compound & symmetry & system & theory & remark & computed band gap Eg [eV] & expt. \\
\hline
β1-NiZn & - & -1% uniaxial strain along [110] & PBE & - & 0.00 & - \\
monoclinic BiSbSe3 & C2/m & - & HSE06@PBE & doubtful: the step to a band edge, which was taken from another method's bands, may not hold here & 0.51 & - \\
MgCuPI & R3m & - & LDA & - & 0.00 & - \\
monoclinic ordered Cd0.5Hg0.5Cl2 & C2/m & - & BLYP+D3 & - & 2.45 & - \\
orthorhombic ordered Hf0.75Ti0.25O2 & Immm & +2.25% biaxial strain in the (001) plane, other dimensions held & PBE & - & 2.35 & - \\
GeSe & - & sheet & r²SCAN & - & 1.00 & - \\
tetragonal CaPbTi2O6 & P4mm & - & PBEsol & - & 1.94 & - \\
tetragonal LaBiAl2O6 & P42/mcm & - & PBEsol & - & 2.85 & - \\
pyrochlore lutetium titanate & Fd-3m & - & r²SCAN+D3(BJ)-ATM & - & 3.08 & - \\
SnPtS2Se2 & - & 2D form, +2% uniaxial strain in its plane, at right angles to a shortest lattice vector & PBE0@PBE & - & 2.30 & - \\
tetragonal Fe3CoPtNi & P4mm & - & PBE & - & 0.00 & - \\
sinoite (disilicon dinitride oxide) & - & +2% uniaxial strain along [010] & HSE06@PBE & - & 6.36 & - \\
monoclinic PtPd2NiSi4 & Pm & +3% uniaxial strain along [010] & PBE & - & 0.00 & - \\
rhombohedral ordered In0.5Al0.5As0.5Sb0.5 & R3m & -0.5% uniaxial strain along [0001] & PBEsol & - & 0.00 & - \\
tetragonal yttrium niobate & P-4m2 & - & HSEsol & - & 3.04 & YNbO4 (C2/c): band gap = 4.1 eV \\
BaSrTi2O6 & Amm2 & - & HSE06 & - & 3.42 & Ba0.5Sr0.5TiO3 (alloy, Pm-3m): optical gap = 3.05 eV (film, spin-coated at 5500 rpm on Si(100), annealed 850 C, reflectance Tauc plot) \\
cubic LiIrIn2 & Fm-3m & - & MS2 & - & 0.00 & - \\
beta-silicon nitride & P63/m & -1.5% biaxial strain in the (0001) plane & HSE06@PBE & - & 5.45 & unstrained Si3N4 (amorphous): band gap = 5.0 eV (approximate value) \\
4H-silicon carbide & - & - & PBE & - & 2.23 & band gap = 3.2 eV (4H, indirect) \\
α-selenium monobromide & - & +0.8% biaxial strain in the (010) plane & rSCAN & - & 1.01 & - \\
PdTaNbSe6 & - & sheet, +4.8% biaxial strain in its plane & LDA & - & 0.00 & - \\
tetragonal SrMnBi2 & I-4m2 & +1.5% uniaxial strain along [110] & B3LYP & doubtful: the step to a band edge, which was taken from another method's bands, may not hold here & 1.05 & - \\
orthorhombic Rb2Ni3S4 & Fmmm & - & HSE06 & - & 2.28 & - \\
MoSSe & - & sheet, +3% biaxial strain in its plane & GFN1-xTB (tight binding) & - & 0.85 & - \\
rhombohedral LiCuCl2 & R-3m & at 12 GPa & r²SCAN & - & 3.24 & - \\
tetragonal ordered Al0.5Ga0.5N & P4/mmm & -0.5% uniaxial strain along [110] & HSE06@PBE & - & 2.37 & - \\
tetragonal ordered Al0.75Ga0.25S & I422 & at 3 GPa & revPBE & - & 0.00 & - \\
Al8C3Si3 & Cm & +1% biaxial strain in the (001) plane & RPBE & - & 0.00 & - \\
gallium(II) sulfide & - & 2D form, +2.4% biaxial strain in its plane & LDA & - & 2.32 & - \\
Ga2PSb & P-4m2 & - & GW (G0W0@PBE) & - & 0.74 & - \\
monoclinic ordered In0.5Ga0.25Al0.25As & Cm & - & HSE06@PBE & - & 0.90 & - \\
double perovskite Ba2NiMoO6 & Fm-3m & at 4 GPa & r²SCAN & - & 2.05 & - \\